DFT results

[PET-OMat-S (machine-learned potential)] Co9B2CSn3 (P-3m1, No. 164): compression modulus = 194 GPa
[PET-OMAD-S (machine-learned potential)] Ca5PdAg4 (P4/mmm, No. 123): compression modulus = 44 GPa
[EAM (force field)] Ag3Pt2Cu3 (C2/m, No. 12): compression modulus = 142 GPa
[PET-MAD-S 1.6 (machine-learned potential)] Ag5PdAl9 (R3, No. 146): compression modulus = 94 GPa
[PET-MAD-S 1.6 (machine-learned potential)] Sc3IrGa5 (P-62m, No. 189): compression modulus = 97 GPa
[MACE-MPA-0 (machine-learned potential)] TiTaW2 (F-43m): compression modulus = 228 GPa
[PBEsol] cesium hexafluorostannate(IV) (Cs2SnF6) (Fm-3m, No. 225): compression modulus = 14 GPa
[PBEsol] MnBe5Te6 (Cm, No. 8): compression modulus = 57 GPa
[PET-OMat-S (machine-learned potential)] ordered TiTa0.5Nb1.5 (P-1, No. 2): compression modulus = 143 GPa
[HSE06] Ba4Cu3 (C2/m): compression modulus = 15 GPa
[SevenNet-l3i5 (machine-learned potential)] Fe2PtB2 (P4/mbm, No. 127): compression modulus = 281 GPa
[SevenNet-0 (machine-learned potential)] ordered Ag2Si0.5Ge0.5Te3 (Cm, No. 8): compression modulus = 37 GPa